Computed values

[DFT (r2SCAN)] SrAu2MgSn (space group I-4m2): ρ × λ parallel to the c axis = 15.93 10⁻¹⁶ Ω m²
[DFT (r2SCAN)] Hf2PdAl3 (space group R-3m): ρ × λ parallel to the c axis = 11.70 10⁻¹⁶ Ω m²
[DFT (PBEsol)] CaAuCuGe2 (space group I-4m2): ρ × λ parallel to the c axis = 10.04 10⁻¹⁶ Ω m², νH = 0.379, longitudinal sound velocity vl (polycrystalline) = 3.814 km s⁻¹, speed of sound (shear waves, polycrystal) = 1.684 km s⁻¹, θD from the mean sound velocity = 213.8 K
[DFT (r2SCAN)] HfMgB4 (space group P6/mmm), 1 + 1 superlattice: ρ × λ parallel to the c axis = 15.37 10⁻¹⁶ Ω m²
[DFT (PBEsol)] CoPtSi4 (space group P4/mmm), at a pressure of 3 GPa: ρ × λ parallel to the c axis = 18.45 10⁻¹⁶ Ω m²
[DFT (r2SCAN)] Ti3Zn2Si (space group P4/mmm), in the unit cell of Ti3Zn2Ga: ρ × λ parallel to the c axis = 28.39 10⁻¹⁶ Ω m²
[DFT (PBEsol)] SrPdRuGe2 (space group I-4m2), in the unit cell of SrNiRuGe2: ρ × λ parallel to the c axis = 15.02 10⁻¹⁶ Ω m²
[DFT (PBEsol)] Hf2Mo (space group P4/mmm), in the unit cell of Ta2Mo: ρ × λ parallel to the c axis = 9.168 10⁻¹⁶ Ω m²
[DFT (PBEsol)] Y3Rh2Ag (space group P4/mmm), on the lattice of Sc3Rh2Ag: ρ × λ parallel to the c axis = 16.38 10⁻¹⁶ Ω m²
[DFT (r2SCAN)] CdSc2ZrO (space group P4/mmm): ρ × λ parallel to the c axis = 13.38 10⁻¹⁶ Ω m²
[DFT (PBEsol)] ZrWGeSi3 (space group P4mm), on the lattice of TaWGeSi3: ρ × λ parallel to the c axis = 20.46 10⁻¹⁶ Ω m²
[DFT (r2SCAN)] Ta2AuSi (space group P4/mmm): ρ × λ parallel to the c axis = 18.84 10⁻¹⁶ Ω m²
[DFT (r2SCAN)] ScZrRuAu (space group P4mm): ρ × λ parallel to the c axis = 8.504 10⁻¹⁶ Ω m²
[DFT (r2SCAN)] Zr2RuN3 (space group P-3m1): ρ × λ parallel to the c axis = 10.57 10⁻¹⁶ Ω m²
[DFT (r2SCAN)] LaTiPt2Ge2 (space group P-3m1), in the unit cell of LaScPt2Ge2: ρ × λ parallel to the c axis = 16.54 10⁻¹⁶ Ω m²
[DFT (r2SCAN)] NbPdGe (space group P63mc): ρ × λ parallel to the c axis = 12.69 10⁻¹⁶ Ω m²
[DFT (r2SCAN)] YHfCu4 (space group P4/mmm): ρ × λ parallel to the c axis = 62.71 10⁻¹⁶ Ω m²
[DFT (PBEsol)] BaSi2 (space group P63/mmc): ρ × λ parallel to the c axis = 24.08 10⁻¹⁶ Ω m²
[DFT (r2SCAN)] WPd2In (space group P4/mmm): ρ × λ parallel to the c axis = 10.51 10⁻¹⁶ Ω m²
[DFT (r2SCAN)] LaMo2B2N (space group I4/mmm): ρ × λ parallel to the c axis = 12.32 10⁻¹⁶ Ω m²
[DFT (r2SCAN)] MoTaN (space group P4/nmm): ρ × λ parallel to the c axis = 23.72 10⁻¹⁶ Ω m²
[DFT (r2SCAN)] BaZn2Sn (space group R-3m): ρ × λ parallel to the c axis = 17.56 10⁻¹⁶ Ω m²
[DFT (r2SCAN)] BaCaAgAu2 (space group I-4m2): ρ × λ parallel to the c axis = 14.11 10⁻¹⁶ Ω m²
[DFT (r2SCAN)] Y3Sb2Se (space group P-3m1): ρ × λ parallel to the c axis = 37.00 10⁻¹⁶ Ω m²